At the PW91 level, the AlKF4 (100) surface (I-4m2) (film 18.3 angstroms in thickness) (remark: doubtful: it includes the strain energy of another functional's geometry) shows a surface energy of 0.2 J/m2.
At the r²SCAN level, In substituting for Ge (site 9 of 9) in Ge3Si (Cm) (1 in 27) shows a lattice constant a of 14.80 Å, a lattice constant b of 3.954 Å, a lattice constant c of 9.499 Å, a mean distance from the doped site to its 4 nearest neighbours of 2.559 Å and a change in volume per atom of 1.602 %.
At the PBEsol level, neutral interstitial Al in 2H-AlN (biaxial ε∥ = +1% on (0001), 36 atoms/cell) shows a largest spin moment on one atom of 0.033 μB.
According to PBEsol, Sc2AlGaO6 (R3) has a volume of 10 Å³/atom.
According to HSE06, the InScO3 (0001) surface (R-3) (film 18.9 angstroms in thickness) has an electron affinity of 2.4 eV.
According to WC, the InSb-I (110) surface (film 13.7 angstroms in thickness) has an electron affinity of 3.9 eV. Measurements on the (110) surface of InSb (F-43m) find an electron affinity of 4.59 eV (single crystal, (110) face, photoelectric threshold minus gap).
At the r²SCAN level, Cd substituting for Ag in AgAl3 (C2/m) (1 in 9) (remark: doubtful) shows a density of states within about 0.4 eV of the Fermi level of 0.305 states/eV per atom.
According to r²SCAN, Ir3Te5Se (Cm) has a density of 10.18 g/cm³, a mean distance to the nearest neighbour of 2.605 Å, a lattice constant a of 19.81 Å, a lattice constant b of 3.987 Å, a lattice constant c of 5.343 Å and a β of the conventional cell of 91.39 °.
According to r²SCAN, the zincblende SiGe (110) surface (5.9 Å film with H-terminated surfaces) has an electron affinity of 3.1 eV.
According to PET-OMAD-S (machine-learned potential), In3PAsSb (Cm) has an elastic Debye temperature of 227.7 K.
According to PBEsol, As3N5 (Imm2) has a mean electron effective mass of 0.23 m_e.
At the LDA level, neutral Al on the Zn site in gahnite (Al2ZnO4) (vs. pure elements, 28 atoms/cell) shows a formation energy of -0.2 eV.
According to PBEsol, In4GaPAs4 (Imm2) has a formation energy of -0.2 eV/atom.
At the HSE06@PBE level, a sheet of BiSbTe3 (C2/m) (1 layer) shows an electron affinity of 4.0 eV.
At the r²SCAN level, N substituting for C (site 2 of 2) in 4H-SiC (P63mc) (25% N) shows a lattice constant a of 3.077 Å, a lattice constant c of 9.918 Å, a mean distance from the doped site to its 4 nearest neighbours of 1.868 Å and a change in volume per atom of -1.610 %.
At the PBEsol level, As incorporated on the Te sublattice in AuCsTe (Pmma) (-2.4% biaxial strain in the (001) plane, 1/8 doping) shows a substitution energy of 1.4 eV.